Calculated properties

intermetallic Hf4Co3Au (Pm) by HSE06 => calculated band-gap energy 0.00 eV
LaCoPb6 (P4/mmm) by r2SCAN+rVV10 => near-Fermi-level density of states (DOS, window half-width ≈ 0.2 eV) 0.735 states/eV per atom
GdNiSn4Ge2 (R-3m) by MACE-MPA-0 (machine-learned potential) => frequency of the lowest Γ-point optical mode (negative values denote imaginary frequencies) 50.22 cm-1
Zn5Se4Te (R3m) by Stillinger-Weber (force field) => cell volume per atom 24.0 Å3/atom